First-principles data

Q: What does a dielectric-dependent hybrid + SOC give for KTaO3/La0.5Bi0.5GaO3 on SrTiO3(001) (remark: this method failed a lab check: barrier for electrons)?
A: The band offset CBM(La0.5Bi0.5GaO3) − CBM(KTaO3) is 1.037 eV.

Q: What does HSE06 + SOC give for In0.1875Ga0.8125As0.4375P0.5625/In0.4375Ga0.5625As0.25P0.75 on GaAs(001)?
A: The band offset CBM(In0.4375Ga0.5625As0.25P0.75) − CBM(In0.1875Ga0.8125As0.4375P0.5625) is -0.081 eV, the band offset VBM(In0.1875Ga0.8125As0.4375P0.5625) − VBM(In0.4375Ga0.5625As0.25P0.75) is 0.079 eV, the computed band gap Eg of In0.1875Ga0.8125As0.4375P0.5625 is 1.650 eV and the computed band gap Eg of In0.4375Ga0.5625As0.25P0.75 is 1.648 eV.

Q: What does HSE06 + SOC give for InP/Hg0.3125Zn0.5Mg0.1875S0.5625Te0.4375 on InP(110) (remark: this method failed a lab check: barrier for electrons)?
A: The band offset CBM(Hg0.3125Zn0.5Mg0.1875S0.5625Te0.4375) − CBM(InP) is -0.109 eV.

Task: estimate the HSE06 + SOC result for the junction between In0.3125Al0.5625Ga0.125P and InxAl1−xP (x = 0.1875), (001) orientation, at the in-plane lattice constant of GaAs.
Answer: band offset CBM(In0.1875Al0.8125P) − CBM(In0.3125Al0.5625Ga0.125P) -0.159 eV, band offset VBM(In0.3125Al0.5625Ga0.125P) − VBM(In0.1875Al0.8125P) 0.114 eV, computed band gap Eg of In0.3125Al0.5625Ga0.125P 2.083 eV and computed band gap Eg of In0.1875Al0.8125P 2.039 eV

Q: What does a dielectric-dependent hybrid + SOC give for the junction between β-AlxIn1−xGaO3 (x = 0.75) and β-(AlxGa1−x)2O3 (x = 0.25), (−201) orientation, at the in-plane lattice constant of β-Al0.5Ga1.5O3?
A: The band offset CBM(β-Al0.5Ga1.5O3) − CBM(β-Al0.75In0.25GaO3) is -0.157 eV, the computed band gap Eg of β-Al0.75In0.25GaO3 is 5.602 eV and the computed band gap Eg of β-Al0.5Ga1.5O3 is 5.554 eV.

Q: What does a dielectric-dependent hybrid + SOC give for KSbO3/KTaO3 on SrTiO3(001) (remark: this method failed a lab check: barrier for electrons)?
A: The band offset CBM(KTaO3) − CBM(KSbO3) is 2.577 eV.

Task: estimate the a dielectric-dependent hybrid + SOC result for the junction between LaGaxSc1−xO3 (x = 0.75) and PbHfxTi1−xO3 (x = 0.5), (001) orientation, at the in-plane lattice constant of LaGa0.75Sc0.25O3 (remark: this method failed a lab check: barrier for electrons).
Answer: band offset CBM(PbHf0.5Ti0.5O3) − CBM(LaGa0.75Sc0.25O3) -2.277 eV

Task: estimate the HSE06 + SOC result for InAs/Al0.6875Ga0.3125Sb on GaSb(110).
Answer: band offset CBM(Al0.6875Ga0.3125Sb) − CBM(InAs) 1.418 eV, band offset VBM(InAs) − VBM(Al0.6875Ga0.3125Sb) -0.351 eV, computed band gap Eg of InAs 0.253 eV and computed band gap Eg of Al0.6875Ga0.3125Sb 1.320 eV

Q: What does HSE06 + SOC give for the junction between In0.625Al0.1875Ga0.1875Sb and InSb, (001) orientation, at the in-plane lattice constant of InSb?
A: The band offset CBM(InSb) − CBM(In0.625Al0.1875Ga0.1875Sb) is -0.117 eV, the band offset VBM(In0.625Al0.1875Ga0.1875Sb) − VBM(InSb) is -0.008 eV, the computed band gap Eg of In0.625Al0.1875Ga0.1875Sb is 0.202 eV and the computed band gap Eg of InSb is 0.077 eV.

Q: What does HSE06 + SOC give for the junction between InxGa1−xP (x = 0.5) and Ge, (110) orientation, at the in-plane lattice constant of Ge (remark: this method failed a lab check: barrier for electrons)?
A: The band offset CBM(Ge) − CBM(In0.5Ga0.5P) is -0.229 eV.

Task: estimate the HSE06 + SOC result for the junction between Si1−xGex (x = 0.40625) and Si0.65625Ge0.21875Sn0.125, (001) orientation, at the in-plane lattice constant of Si.
Answer: band offset CBM(Si0.65625Ge0.21875Sn0.125) − CBM(Si0.59375Ge0.40625) -0.096 eV, band offset VBM(Si0.59375Ge0.40625) − VBM(Si0.65625Ge0.21875Sn0.125) -0.248 eV, computed band gap Eg of Si0.59375Ge0.40625 0.831 eV and computed band gap Eg of Si0.65625Ge0.21875Sn0.125 0.487 eV

Q: What does HSE06 + SOC give for the junction between GaAs1−xSbx (x = 0.5) and InP, (110) orientation, at the in-plane lattice constant of InP?
A: The band offset CBM(InP) − CBM(GaAs0.5Sb0.5) is -0.172 eV, the band offset VBM(GaAs0.5Sb0.5) − VBM(InP) is 0.830 eV, the computed band gap Eg of GaAs0.5Sb0.5 is 0.726 eV and the computed band gap Eg of InP is 1.384 eV.
Experiment gives the interface of GaAs0.5Sb0.5 with InP a valence band offset of 0.62 eV (GaAs0.5Sb0.5's edge is the higher, approximate, type-II alignment).

Task: estimate the a dielectric-dependent hybrid + SOC result for PbGeO3/CaTiO3 on CaTiO3(001) (remark: this method failed a lab check: barrier for electrons).
Answer: band offset CBM(CaTiO3) − CBM(PbGeO3) 2.226 eV

Task: estimate the HSE06 + SOC result for Al0.25Ga0.75As/Al0.6875Ga0.3125As on GaAs(001).
Answer: band offset CBM(Al0.6875Ga0.3125As) − CBM(Al0.25Ga0.75As) 0.078 eV, band offset VBM(Al0.25Ga0.75As) − VBM(Al0.6875Ga0.3125As) 0.253 eV, computed band gap Eg of Al0.25Ga0.75As 1.623 eV and computed band gap Eg of Al0.6875Ga0.3125As 1.954 eV

Q: What does HSE06 + SOC give for the junction between InxGa1−xSb (x = 0.75) and InxAl1−xSb (x = 0.9375), (001) orientation, at the in-plane lattice constant of In0.9375Al0.0625Sb (remark: a layer has next to no gap)?
A: The band offset CBM(In0.9375Al0.0625Sb) − CBM(In0.75Ga0.25Sb) is 0.166 eV, the band offset VBM(In0.75Ga0.25Sb) − VBM(In0.9375Al0.0625Sb) is 0.075 eV, the computed band gap Eg of In0.75Ga0.25Sb is -0.048 eV and the computed band gap Eg of In0.9375Al0.0625Sb is 0.193 eV.

Task: estimate the HSE06 + SOC result for In0.6875Al0.3125P/InP on InP(110).
Answer: band offset CBM(InP) − CBM(In0.6875Al0.3125P) -0.276 eV, band offset VBM(In0.6875Al0.3125P) − VBM(InP) -0.052 eV, computed band gap Eg of In0.6875Al0.3125P 1.712 eV and computed band gap Eg of InP 1.384 eV